4H-SiC (P63mc, No. 186), As_{Si}-Vac_{Si} complex, lowest-energy configuration for each charge state | HSE06 (remark: the spin is unsure; not checked against measurements) | (-1/-2) charge transition level above the VBM at -1.5% hydrostatic volume change 2.368 eV | (-1/-2) charge transition level above the VBM at +1.5% hydrostatic volume change 2.328 eV | (-1/-2) charge transition level above the VBM at -2% biaxial strain in the (001) plane 2.341 eV | (-1/-2) charge transition level above the VBM at +2% biaxial strain in the (001) plane 2.199 eV | (-1/-2) charge transition level above the VBM at -1% strain under uniaxial stress along [100], most favorable defect orientation 2.279 eV | (-1/-2) charge transition level above the VBM at +1% strain under uniaxial stress along [100], most favorable defect orientation 2.279 eV
gas-phase ligand-exchange reaction MoO2F2 + BCl3 → MoO2ClF + BCl2F | CCSD(T)//ωB97X-D3(BJ) (remark: not checked against measurements; its basis overbinds saddles with such heavy atoms, so the barrier is probably too low) | 298 K activation enthalpy for the singlet channel measured from the separated-reactant asymptote 4.9 kJ mol⁻¹
amorphous In-Ga-Zn oxide (In:Ga:Zn = 2:1:2), O atom (bonded to 1 In, 1 Ga and 2 Zn; to 1 Ga and 2 Zn without the defect; 3.21 Å from the defect) at an O vacancy holding one H (charge +1; as H on metal; the missing O was bonded to 1 In and 3 Zn; nearest metals Zn at 1.9 Å, Zn at 2.3 Å, Zn at 2.5 Å, In at 2.8 Å and Zn at 3.8 Å) | r²SCAN (remark: not checked against measurements; a learned potential made the glass; without the cell's charged background, about 0.2 eV higher per unit of positive charge; with the core hole its sign may differ) | O 1s XPS binding energy shift (initial-state approximation) referenced to the mean of all O sites in the defect-free film 0.69 eV | initial-state O 1s core-level binding energy shift relative to the same atom in the defect-free structure 0.33 eV
isolated palladium atom adsorbed on pristine monoclinic ZrO2(-111) | PBEsol (remark: the same calculation in r2SCAN+rVV10 missed its lab check on metal adatoms) | E_ads (vs. isolated atom, negative = bound) -2.344 eV
Si, As_{Si}-Sb_{Si} complex, μ_tot(q = +1) = 1 μB, μ_tot(q = 0) = 0 μB | HSE06 (remark: it has rearranged away from the named sites; the pair isn't bound at some charges; one vibration describes it poorly; from an extrapolated curve; such barriers missed their lab check, and real ones can be far lower) | classical e⁻ capture barrier (CCD curve crossing, q_initial = +1) 0.00 eV | classical hole capture barrier at charge 0 from the configuration coordinate diagram 0.02 eV
zinc indium gallium oxide (ZnInGaO4) (R3m, No. 160), W_{Ga}, ordered host, 1×10²⁰ defects per cm³ in charge state +3, excluding free-carrier scattering | r²SCAN + T-matrix and Boltzmann transport (remark: this method missed its lab check on dopants that give free carriers; the defect's scattering is probably a little low; the real, disordered material conducts heat much less well) | κL ∥ c at 300 K 13.9 W/(m·K)
gaseous Ga(NMe2)3, name: tris(dimethylamido)gallium | binary-encounter-Bethe (BEB) theory on G0W0 levels//ωB97X-D3(BJ) (remark: this method missed its lab check) | peak total electron-impact ionisation cross-section 29.3 Å²
H interstitial in an amorphous In-W mixed oxide (In:W = 5:1 by moles of metal), q = +1, hydroxyl site: O coordinated by In (2.10 Å), In (2.12 Å), In (2.43 Å), next O 1.72 Å away from H | r²SCAN (remark: a learned potential made the glass; this method's wavenumbers just missed their lab check) | ν_O-H (harmonic) 3412 1/cm | O–H bond distance 0.980 Å | net Bader charge of H 0.61 e
monoclinic HfO2 (P21/c), Si on Hf's site next to W on Hf's site, net spin 1 μB at charge +1 and 2 μB at charge 0, in a metastable form at charge +1 | HSE06 | ΔQ (+1/0) 1.71 amu^½ Å | largest atomic displacement between the +1 and 0 charge states 0.11 Å
amorphous InGaZnO4 capped with amorphous Al2O3, O atom (bonded to 1 Al at 1.76 Å and 2 In at 2.00 to 2.15 Å; 4.5 Å from the defect's centre; 2.0 Å into the amorphous InGaZnO4 from the interface) at an O vacancy with added 2 Cl (charge +2; 1.2 Å into the amorphous InGaZnO4 from the interface) in a stack | r²SCAN ΔSCF on HSE06 geometries (remark: atoms' shifts narrowly missed their lab check; one small model of the interface; includes a wider rearrangement of the stack) | O 1s core-level shift with respect to the mean binding energy in the interior of a-InGaZnO4 without the defect -0.25 eV
H2O adsorbed on Rh(211) with a precoverage of 2.8 CH2CHCH2 nm⁻², surface cell area 1.07 nm² | rev-vdW-DF2 | adsorbate net charge from Bader charge analysis 0.02 e | adsorption-induced work function shift Δφ 0.00 eV | largest harmonic frequency of the adsorbed species 3471 1/cm
amorphous Ru45Ta30N25 (a-Ru45Ta30N25), melt-and-quench method | PBEsol (remark: a learned potential made the glass) | typical distance from N to the nearest atom of the same element 2.69 Å | representative nearest-Ta distance for N atoms 2.06 Å | representative nearest-Ru distance for N atoms 2.09 Å | typical distance from Ta to the nearest atom of the same element 3.01 Å | representative nearest-Ru distance for Ta atoms 2.62 Å | typical distance from Ru to the nearest atom of the same element 2.55 Å
*NH2N → *NHN + *H over Ir(100) | r²SCAN+rVV10//rev-vdW-DF2 (remark: not checked against measurements) | reaction energy with each species adsorbed separately -0.75 eV
cubic BN (F-43m) with Si on 3.12% of the B sites (2.7×10²¹ cm⁻³), periodic array of neutral dopants, at the undoped r2SCAN lattice, no spin-orbit coupling | LAK on r²SCAN geometries (remark: not checked against measurements) | free-electron density normalized to the dopant density (n/N_dop) 1
Cr at the Σ17 (530)/[001] STGB of body-centered cubic Mo, areal solute density 1/0.87 nm⁻² | PBEsol (remark: the same calculation in r2SCAN missed its lab check) | segregation energy at the most stable site, relative to a substitutional site in bulk Mo (negative = favorable segregation) -0.41 eV
OH-terminated α-cristobalite SiO2(101) bearing 4.9 single Si–OH groups per square nanometer, surface O atom (bonded to 2 Si, and to Mg of the adsorbate; 1.7 Å below the adsorbate-free surface's top heavy atom) beside the adsorbed product of the step O-Mg(C5H5)* + O3 → O-Mg(C5H5O3)* (earlier: MgCp2 binds at O-H and loses Cp as CpH), 0.61 nm⁻² coverage | PBEsol ΔSCF on r²SCAN+rVV10 geometries (remark: its lab check passed, but had no case like this; the product may have lower forms) | binding energy Eb of the oxygen 1s level with respect to the vacuum level of the surface without adsorbates (calibrated to one measured line) 538.51 eV | O 1s binding energy shift relative to the substrate peak 0.57 eV
gaseous GeClBr3, name: tribromochlorogermane | binary-encounter-Bethe (BEB) theory on G0W0 levels//ωB97X-D3(BJ) (remark: not checked against measurements) | total electron impact ionisation cross-section at 100 eV 17.4 Å² | total electron impact ionisation cross-section at 200 eV 13.0 Å² | total electron impact ionisation cross-section at 500 eV 7.26 Å² | total electron impact ionisation cross-section at 1000 eV 4.31 Å²
gallium nitride (GaN), Cd_{Ga}-Zn_{Ga} complex, charge 0, spin 1, about C1 symmetry, nucleus: Zn with 4 N at 2.00 to 2.02 Å, part of the defect, 2.02 Å from the atom with the most spin | DD-PBE0 on HSE06 geometries | quadrupole coupling constant of ⁶⁷Zn 18.8 MHz | Voronoi atomic spin population ρ 0.035 electrons
zinc oxide (ZnO), N_{O}-Na_{Zn} complex, charge -1, C3v symmetry, atom: the defect's N, with 3 Zn and 1 Na as neighbours | r²SCAN | largest principal self-force constant with all other atoms frozen 17.7 eV/Å² | intermediate principal value of the onsite force-constant tensor Φii (all other atoms clamped) 17.6 eV/Å² | lowest eigenvalue of the single-atom Hessian (all other atoms frozen) 7.59 eV/Å²
reaction 9 MoO2Br2(g) + 13 SiCl4(g) + 26 H2(g) → Mo3Si(s) + 6 MoOBr3(g) + 12 SiO(g) + 52 HCl(g) | rev-vdW-DF2 (remark: this method missed its lab check, putting depositions too far uphill) | E_elec(products) − E_elec(reactants) 56.84 eV | reaction free energy at 200 °C with each gas at 1 bar 38.45 eV | reaction free energy at 300 °C with each gas at 1 bar 34.68 eV | reaction free energy at 400 °C with each gas at 1 bar 30.97 eV
[Ti(C2O4)2(OH)(H2O)]- (solvent: water), distorted octahedral, singlet, ligand bound by 4 carboxyl O; ligand, in any protonation state: oxalate | ωB97M-V/SMD//B3LYP-D4 with no outer waters | HOMO energy -10.186 eV | energy of the lowest unoccupied molecular orbital (which may be diffuse) -0.516 eV | solvation free energy (continuum model) -301.8 kJ mol⁻¹ | dipole moment about the center of mass 15.87 D
Si4O5N2 on Si(001), Si atom (bonded to 4 Si at 2.33 to 2.47 Å; 4.1 Å from the defect's centre; 5.2 Å into the Si from the interface) at interstitial H (charge -1; 7.4 Å into the Si from the interface) in a stack | r²SCAN ΔSCF on HSE06 geometries (remark: atoms' shifts narrowly missed their lab check; one small model of the interface; the frozen core made Si's shifts 12% too large in test molecules) | Si 2p CLS vs. the average BE inside defect-free Si -0.84 eV
TiSi2O6 (amorphous), one CO2 molecule, min.-energy site, 1 cell, d(center–nearest atom) = 2.92 Å in pristine glass, min. contact d(O···O) = 2.80 Å | PBE0-D3(BJ) on r²SCAN+rVV10 geometries (remark: not checked against measurements; a learned potential made the glass; for the intact gas, which may also react with the glass) | E(host + dissolved gas) − E(host) − E(free gas) -0.39 eV
interstitial oxygen near the interface between amorphous HfO2 and the underlying amorphous InGaZnO4, in a-HfO2, 3.8 Å from interface 1, bonded to 3 Hf when q = +2 and to 1 Ga + 2 Hf + 1 In when q = -2 | HISS (remark: one site in one model; a metastable level in HSE06; the defect moves or rebonds away from this site; the same calculation in HSE06 missed its lab check) | Et − Ev (+1/0), a-InGaZnO4 1.83 eV